Computed values

According to DFT-PBEsol, the (11-20) surface of ordered Mg<sub>0.25</sub>Cd<sub>0.75</sub>S<sub>0.5</sub>Se<sub>0.5</sub> [R3m, No. 160] (10.5 Å slab) has an EA of 4.23 eV.
According to MS2, the (11-20) surface of Mg2Pb3S3Se2 [R3m] (8.1 Å film) (remark: doubtful: the cells may differ in a second way, such as a distortion that only some of them made, so their differences needn't come from the stated change) has an EA of 3.19 eV.
At the LAK level, the (100) surface of K<sub>2</sub>CdSbH [P2<sub>1</sub>/m, No. 11] (14.1 Å slab) shows an EA of 1.03 eV.
According to HISS, a (110) film of MgZnTe2 (about 11 Å thick, with Se for the outermost Te) has an EA of 3.36 eV.